First-principles data

monoclinic CBr4 (space group C2/c) by r2SCAN+D3(BJ) (remark: doubtful) → hole eff. mass (directional harmonic avg.) 5.906 m₀
hexagonal Te2Se (space group #186), +1.5% strain applied along the [0001] axis by TASK (remark: doubtful) → hole eff. mass (directional harmonic avg.) 0.445 m₀
tetragonal Na2InH5 (space group #123) by GGA-PBEsol → hole eff. mass (directional harmonic avg.) 0.683 m₀
orthorhombic Au2GeSe3 (space group #36), -0.75% (100) biaxial strain by DFT-LDA → hole eff. mass (directional harmonic avg.) 0.820 m₀
MgCu2SiS4 (space group Pmn21), -1% biaxial strain in the (001) plane by r²SCAN → hole eff. mass (directional harmonic avg.) 0.914 m₀
tetragonal In2BAl2N5 (space group #119) by r2SCAN+rVV10 (remark: doubtful) → hole eff. mass (directional harmonic avg.) 0.496 m₀
monoclinic TiSi2O6 (space group #5), applied [001]–[010] shear of +5.4% by DFT-LDA (remark: doubtful) → hole eff. mass (directional harmonic avg.) 2.224 m₀
Cu3Al2GaSe6 (space group C2) by rVV10 (remark: doubtful: the cells may differ in a second way, such as a distortion that only some of them made, so their differences needn't come from the stated change) → hole eff. mass (directional harmonic avg.) 0.425 m₀